Simulation summary

LaYBi (space group P4/nmm), (100) surface, 11.5 Å film
functional: LDA
work function Φ: 3.36 eV

Zr3Ru2Si4 (space group C2/m), neutral interstitial hydrogen atom, 27-atom supercell
functional: r2SCAN
average DOS within approximately ±0.4 eV of the Fermi level: 0.470 states/eV per atom

Pb5ZnS5Te (space group P1), neutral sulfur vacancy (site 1 of 5), pure-element reservoirs, 24-atom supercell
functional: HSE06
remark: doubtful: it includes the strain energy of another functional's geometry
E_f: 2.00 eV

Ga4AlPSb4 (space group Imm2)
functional: PET-OMAD-S (machine-learned potential)
mean atomic volume: 26.7 A^3/atom

Sr2MgRhO6(100) slab (space group I4/m), 5.5 Å slab
functional: PBEsol
remark: not the ground state
magnetization M: 0.29 μB/atom

FrNa2P (space group Pmmn)
functional: PBEsol
K0: 16 GPa

AuAg(001) slab (space group Pmma), 10.0 Å slab
functional: PBEsol
average DOS within approximately ±0.2 eV of the Fermi level: 0.278 states/eV per atom

Rb4KI5 (space group Immm), neutral I vacancy (site 1 of 3), 30-atom cell, from the pure elements
functional: HSE06
remark: doubtful: it includes the strain energy of another functional's geometry
E_f: 3.81 eV

Nb6Ni7 mu phase(10-11) slab, 4.1 Å slab
functional: PBEsol
surface energy σ: 2.82 J/m2

Cu3Zn (space group C2/m)
functional: HSE06
average DOS within approximately ±0.4 eV of the Fermi level: 0.209 states/eV per atom

CrRu3 (space group Imm2), neutral chromium vacancy, supercell of 36 atoms, under chromium-rich conditions
functional: PBEsol
E_f: 2.55 eV

TaPd9Ga2 (space group I4/mmm)
functional: HSE03
average DOS within approximately ±0.4 eV of the Fermi level: 0.300 states/eV per atom